Computed values

The (11-24) surface of CaAuAs (P63/mmc) was studied in r2SCAN+rVV10, where its surface energy equals 0.89 J/m2. Within r²SCAN, the (101) surface plane of NbTc₂ (I4/mmm, No. 139) is found to have a surface energy of 2.86 J/m2. Within r²SCAN, the (010) surface plane of Cs₅Ge₂TeS₆ (P2₁/c, No. 14) is found to have a surface energy of 0.15 J/m2. The (103) surface plane of HfHO (P4̄m2, No. 115) was studied in r²SCAN, where its surface energy equals 1.52 J/m2.